Calculated properties

Formula, Case, Method, Remark, Result
"ZrO2 (polar orthorhombic, No. 29) doped with Sr and Nb on 3.12% and 6.25% of the cation sites respectively", "zero external stress, random alloy modelled by one Zr29Nb2SrO64 SQS", r²SCAN+rVV10, -, mean Z* of Nb 6.27 e; mean Z* of Zr 5.39 e; mean Z* of Sr 2.65 e; mean Z* of O -2.68 e
tetragonal (P42/nmc) HfO2 with Mg on 6.25% of the cation sites and Nb on 12.5% of the cation sites, "stress-free, one quasi-random Hf26Nb4Mg2O64 cell", r²SCAN+rVV10, "the tetragonal cell is distorted, and is tetragonal only on average; the cell is held, and may deform if free", mean Z* of Nb 6.15 e; mean Z* of Hf 5.26 e; mean Z* of Mg 2.33 e; mean Z* of O -2.60 e